Calculated properties

α-cristobalite SiO2(101) surface with a single-silanol density of 4.9 nm⁻², reaction O-SiH2(NHtBu)* → O-SiH2(NH2)* + Me2C=CH2 (alkene elimination; following O-H* + SiH2(NHtBu)2 → O-SiH2(NHtBu)* + tBuNH2; the grafted Si is bonded to one O of the surface), cell cross-section 1.63 nm² parallel to the surface by RPBE//r2SCAN+rVV10 (remark: not checked against measurements) -> E_rxn to fully separated products 0.11 eV, reaction energy ΔE before by-product desorption, products adsorbed 0.46 eV, desorption energy of the gas-phase product -0.35 eV
the aqueous equilibrium [InCl3(H2O)3] + Cl⁻ ⇌ [InCl4(H2O)2]⁻ + H2O by LC-ωPBE-D3(BJ)/SMD//B3LYP-D4 with no outer waters (remark: the same calculation in ωB97M-V/SMD missed its lab check; the method's mean absolute error on like measurements is 8.8 log units) -> log10 of the stability constant at 25 °C 8.3
beta-trisilicon tetranitride (P63/m, hexagonal), Al substituting for Si adjacent to a N vacancy defect (AlSi–VN), charge 0, on the N site with 3 Si at 1.73 Å, atom: N with 2 Si at 1.69 to 1.70 Å and 1 Al at 1.81 Å, 1.8 Å from the defect by r²SCAN (remark: the vacancy's electrons may be shared out unevenly) -> ground-state q_Bader(N) -2.32 e, Δq_Bader(N) relative to the pristine bulk -0.01 e
(111)-oriented CoSi2 with a bare surface ending in the atomic planes Si, Co, Si, surface Si atom (bonded to 2 Co and 2 Si, and to N of the adsorbate; level with the adsorbate-free surface's top heavy atom; one of 2 alike) beside intact adsorbed NH, at a coverage of 0.91/nm² by PBEsol ΔSCF on r2SCAN+rVV10 geometries (remark: its lab check passed, but had no case like this; a bond of the surface opens) -> Fermi-referenced Si 2p3/2 XPS binding energy calibrated to a single measured peak 99.62 eV, binding energy offset of the silicon 2p3/2 photoemission peak from the substrate's own peak 0.05 eV
an isolated pair of neutral Sc and Xe atoms, lowest electronic state found, relative to the separate atoms by scalar-relativistic PBE0 (remark: not checked against measurements) -> potential energy of interaction with the atoms 3.25 Å apart 0.190 eV, potential energy of interaction with the atoms 3.5 Å apart 0.104 eV, potential energy of interaction with the atoms 3.75 Å apart 0.052 eV
non-crystalline In–Ga–Zn oxide with [In]:[Ga]:[Zn] = 2:1:1, O atom (bonded to 2 In and 2 Zn; 2.48 Å from the defect) at interstitial H (charge -1; as H on metal; nearest metals Zn at 1.7 Å, In at 1.9 Å, In at 2.6 Å, Zn at 2.7 Å and In at 3.0 Å) by LAK on r2SCAN geometries (remark: such values missed their lab check; a learned potential made the glass; usually not the lowest form at this charge) -> C_Q(¹⁷O) 2.17 MHz
model 2 of an O vacancy with added 2 F near the a-SiO2/a-InGaZnO4 interface, 0.5 Å deep in a-SiO2, measured from interface 2 by HISS (remark: one site in one model; includes a wider rearrangement of the stack; not checked against measurements) -> total detachment energy of 2 F to free atoms at unchanged charge state 0 10.65 eV, binding energy of 2 F relative to free atoms (positive = bound), with the Fermi level at the valence band maximum of amorphous InGaZnO4 4.12 eV, total energy gain from adding 2 free F atoms, with the Fermi level in the middle of the gap of amorphous InGaZnO4 7.68 eV, energy released on binding 2 free F atoms, for EF = E_CBM of amorphous InGaZnO4 10.65 eV
gaseous SiH2(OSiMe3)⁺, singlet, cation of: dihydrido(trimethylsiloxo)silicon by ωB97X-D3(BJ) -> zero-point energy EZP 3.613 eV
otherwise H-covered Si(001)-2×1, reaction Ge2H6(g) → GeH3* + GeH3* (dissociative adsorption; GeH3 goes to the Ga atom and GeH3 to the Si atom) at the two atoms of one dimer (bare Si and bare Ga), 2.36 nm² cell by transition-state theory on HSE06-D3(BJ)//r2SCAN+rVV10 with a ωB97M-V cluster correction (remark: r2SCAN+rVV10 missed its lab check on barriers) -> decadic logarithm of the rate per available site in 1/s, from the gas phase over the barrier, at 1 Torr and 400 °C 0.2, decadic logarithm of the rate per available site in 1/s, from the gas phase over the barrier, at 1 Torr and 600 °C 0.7, decadic logarithm of the rate per available site in 1/s, from the gas phase over the barrier, at 1 Torr and 800 °C 1.1, decadic logarithm of the rate per available site in 1/s, from the gas phase over the barrier, at 1 Torr and 1000 °C 1.3, log10(k/s⁻¹) from the adsorbed state at 400 °C 6.9, log10(k/s⁻¹) from the adsorbed state at 600 °C 8.3
gaseous Ni(OH)2⁻, doublet, anion of: dihydroxonickel by ωB97X-D3(BJ) -> zero-point energy EZP 0.674 eV, lowest vibrational frequency in the harmonic approximation 148 cm-1, highest harmonic vibrational frequency 3846 cm-1
InGaZnO4 in a low-density amorphous state at 5.53 g/cm³, O atom (bonded to 3 In at 2.06 to 2.18 Å), non-defective cell, melt-quench realization 3 by HSE06 on r2SCAN geometries (remark: such values missed their lab check; a learned potential made the glass) -> C_Q(¹⁷O) 4.39 MHz
bare amorphous HfO2 surface, inhibitor layer of (dimethylamino)trimethylsilane (bound by SiMe3(NMe2) → SiC3H9* + C2H6N*), cell footprint 1.19 nm² by ωB97M-V//r2SCAN+rVV10 (remark: r2SCAN+rVV10 missed its lab check on layers' densities and losses; one more molecule would fit; one patch of a glass that a learned potential made; sensitive to the site) -> saturation coverage, until sites run out or further molecules gain over 0.8 eV less than the first 0.8 molecules per nm²
the second intermediate in the aqueous cleavage of the Si-O bond of Si(NH2)2(OH)-OSiH3 (a cluster model of silicon oxynitride) by HF with H3O⁺, 3 further explicit waters, etchant at 1 mol/L, its parts already together, associative path; at this point: adduct by B3LYP-D4/C-PCM -> Si-O bond distance (bond to the leaving group) 1.625 Å, length of the new Si-F bond 1.635 Å, ∠(new bond, bond to LG) 118 deg
Ru(0001), with a full layer of H in fcc hollows, recoil ejection of H from the surface, kick along the outward normal to the H atom, which has 3 H-Ru bonds to the surface and is outermost, 1.01 nm² cell at 0 K, one trajectory after a recoil of 2.982 eV by r2SCAN molecular dynamics -> H height change z(2.33 fs) − z(0) 0.54 Å, H height change z(5.17 fs) − z(0) 1.06 Å, H height change z(9.47 fs) − z(0) 1.58 Å, H height change z(14.95 fs) − z(0) 2.01 Å
amorphous In-Ga-Zn oxide (In:Ga:Zn = 1:2:1), Ga atom (bonded to 5 O; to 4 O without the defect; 2.55 Å from the defect) at an O vacancy holding two H (charge +2; as one H on metal and a hydroxyl; the missing O was bonded to 1 In, 2 Ga and 1 Zn; nearest metals Ga at 1.7 Å, Ga at 2.2 Å, In at 2.4 Å, Zn at 2.5 Å and Zn at 3.6 Å) by r²SCAN (remark: such values missed their lab check; a learned potential made the glass) -> ⁷¹Ga C_Q -13.5 MHz, quadrupole asymmetry parameter η 0.55
gaseous InMe(OEt), name: ethoxo(methyl)indium by ωB97M-V//ωB97X-D3(BJ) (remark: not checked against measurements) -> VIE 7.45 eV, IP_ad 6.39 eV, vertical EA 1.35 eV, electron affinity (adiabatic) 1.77 eV, vertical detachment energy of the anion 2.09 eV
the aqueous conversion of [Mn(NH3)2(OH)(H2O)2]⁺ (trigonal bipyramidal, sextet) to [Mn(NH3)2(OH)(H2O)]⁺ (tetrahedral, sextet), balanced by liquid water by ωB97M-V/SMD//B3LYP-D4 with no outer waters (remark: not checked against measurements) -> change in standard Gibbs free energy at 25 °C -2.7 kJ/mol
the gas-phase dissociation SiH(OEt)3⁺ → SiH(OEt)2 + OEt⁺ (rearranged) by ωB97M-V//ωB97X-D3(BJ) (remark: not checked against measurements) -> reaction energy for dissociation at 0 K 2.02 eV
Ir_4 on clean α-Al2O3(0001), most stable isomer lying flat on the surface by r2SCAN+rVV10 (remark: the flat form isn't level) -> d_min(Ir-Ir) in the cluster 2.38 Å, d_min to surface O 2.16 Å, net atomic charge summed over the cluster, Bader method -0.47 e, net Hirshfeld spin moment of the cluster 3.9 Bohr magnetons, cluster–support adhesion energy, E_adh (gas-phase cluster fixed in the adsorbed geometry as reference, positive for binding) 5.86 eV
amorphous oxide of In and Ga in the atomic ratio 3:1, O atom (bonded to 3 In and 1 Ga; 2.68 Å from the defect) at an O vacancy holding two H (charge +2; as one H on metal and a hydroxyl; the missing O was bonded to 2 In and 2 Ga; nearest metals Ga at 2.0 Å, In at 2.2 Å, Ga at 2.2 Å, In at 2.7 Å and Ga at 3.4 Å) by r²SCAN (remark: such values missed their lab check; a learned potential made the glass) -> C_Q(¹⁷O) 2.81 MHz, quadrupole asymmetry parameter η 0.49
adsorbate-free Co(0001) surface, ordered monolayer of the carboxylic acid C7H6O2 (R-COOH → RCOO* + ½ H2, R = phenyl), coverage 3.17 molecules nm⁻², 1 per surface cell by BEEF-vdW on rev-vdW-DF2 geometries (remark: this kind of calculation missed its lab check; such changes were mostly too negative) -> overlayer-induced change in work function ΔW -1.33 eV
bixbyite indium sesquioxide (Ia-3, cubic), Mg substituting for In (MgIn), charge 0, spin 1/2, on the In site with 6 O at a mean 2.19 Å, about C2 symmetry, nucleus: In with 6 O at 2.17 to 2.23 Å, 2.23 Å from the atom with the most spin, mean of 2 alike by HSE (remark: a lower, rearranged state exists) -> quadrupolar coupling constant CQ of ¹¹⁵In 151 MHz, η 0.31, ∫(ρ↑ − ρ↓) dV over the atom's Voronoi cell -0.004 electrons, PAW-sphere s spin population of the atom -0.003 electrons, p-orbital spin population in the atom's PAW sphere -0.003 electrons
H interstitial near the SiO2/Si(001) interface (model 2), d = 0.1 Å into Si from interface 2, 2-fold Si coordination for q = +1, 1-fold for q = -1 by HISS (remark: one site in one model; one charge is only metastable; the same calculation in HSE06 missed its lab check) -> thermodynamic transition level ε(0/-1) relative to the Si valence band maximum 1.55 eV
CH3OH(ads) → CH2OH(ads) + H(ads) on ε-TaN(10-11) (N termination) by optB88-vdW//rev-vdW-DF2 (remark: the same calculation in rev-vdW-DF2 missed its lab check) -> reaction barrier measured from the adsorbed reactant 0.88 eV, transition-state energy referenced to the vapor-phase reactant -0.66 eV
H2O on the bare gold (111) surface, adsorbed as the whole molecule, 0.86 per square nanometre by r2SCAN+rVV10 (remark: this method missed its lab check; the real surface's reconstruction is left out) -> adsorption energy, defined as E(adsorbate/surface) − E(surface) − E(free adsorbate) -0.33 eV
transition state 1 in the aqueous-phase Ge–O scission of the GeO2 model cluster Ge(OH)F2-OGe(OH)3 by HF, 3 further explicit waters, etchant at 1 mol/L, associative path; at this point: Ge-F forms and H transfer by ωB97M-V/SMD//B3LYP-D4 -> WBI(Ge–O_leaving) 0.80, IAO-derived charge of the germanium center 1.89 e, IAO charge on the leaving O -0.92 e, WBI of the forming Ge–F bond 0.08
In-O bond breaking by OH⁻(aq) in In2O3 modeled as an In(OH)2(H2O)-OIn(OH)2(H2O) cluster, microsolvated by 3 additional H2O, c(etchant) = 1 mol/L, bond hydrolysis by r2SCAN-D4/SMD//B3LYP-D4 (remark: this method missed its lab check; includes the metal's uptake of water; the metal may hold too few waters; forms with a further bridge, which can be much lower, were left out) -> reactant-complex free energy at 25 °C, referenced to the free reactants -70.6 kJ/mol, transition-state Gibbs energy with respect to the separated reactants (In–O scission, 25 °C) -44.2 kJ/mol, relative Gibbs energy of the post-reaction complex (25 °C, separated reactants as zero) -47.8 kJ/mol
chlorine loss from adsorbed SiClI2 (SiClI2* → SiI2* + Cl*) on the Si/Ti-terminated C54-TiSi2(131) slab with bulk axes a < b < c by harmonic transition-state theory on RPBE//rev-vdW-DF2 (remark: no saddle, and the path may rise further) -> log10 of the forward rate coefficient in s⁻¹ at 200 °C 11.5, log10 of the forward rate coefficient in s⁻¹ at 300 °C 11.6, log10 of the forward rate coefficient in s⁻¹ at 400 °C 11.7, log10 of the site-normalized backward rate constant in s⁻¹ at unit coverages, 300 °C 6.9
gaseous Pt(CO)2(PF3), name: dicarbonyl(trifluorophosphine)platinum by binary-encounter-Bethe (BEB) theory on Hartree-Fock orbitals with an ωB97M-V threshold (remark: not checked against measurements; Hartree-Fock's electronic state may differ from DFT's) -> total EI cross section (10 eV) 0.0852 Å², total EI cross section (12 eV) 0.493 Å², total EI cross section (15 eV) 1.58 Å², total EI cross section (20 eV) 3.56 Å², total EI cross section (30 eV) 8.20 Å², total EI cross section (50 eV) 13.0 Å²
Si(100)-(2×1):Cl with one Cl on each dimer atom, etch step (*Ge)SiCl3 + Cl(g) → *Ge• + SiCl4(g) (Cl• breaking the last Si-Ge back bond, from the Si side; once the site has reacted with 2 Cl2; Ge in place of three of the site's Si neighbours), simulation cell with a 1.18 nm² cross-section parallel to the surface by RPBE//r2SCAN+rVV10 (remark: r2SCAN+rVV10 missed its lab check on barriers; a lower path may exist; includes the strain of a crowded layer; other bonds change too; semilocal DFT tends to lower or remove radicals' barriers) -> transition-state energy relative to the adsorbed products 5.95 eV
adsorbed SiI2 on Cu(111) by optB88-vdW//rev-vdW-DF2 (remark: the same calculation in rev-vdW-DF2 missed its lab check on binding energies; some starts fell apart, so it may be short-lived) -> Gibbs free energy change on adsorption (harmonic) at 200 °C and 10 Pa -0.90 eV, Gibbs free energy change on adsorption (harmonic) at 300 °C and 10 Pa -0.64 eV, Gibbs free energy change on adsorption (harmonic) at 400 °C and 10 Pa -0.38 eV
RuSi (Pm-3m), in tension along [110], other stresses relaxed by r²SCAN (remark: past the first instability in r2SCAN) -> dilatation at 22.5% applied strain in tension 13.4 %, dilatation at 25% applied strain in tension 15.2 %, dilatation at 27.5% applied strain in tension 17.1 %, dilatation at 30% applied strain in tension 19.0 %